At the vdW-DF level, a (10-10)-oriented IrNi surface [R-3m, No. 166] (3.8 Å film) shows a density of states within about 0.2 eV of the Fermi level of 1.996 states/eV per atom, a spin polarisation near the Fermi level of -28.01 % and a largest spin moment on one atom of 0.611 μB.

According to optB88-vdW, an Y_Pd center in PdTa [P4/nmm, No. 129] (1 in 16) (remark: doubtful: it includes the strain energy of another functional's geometry) has a substitution energy of 2.00 eV.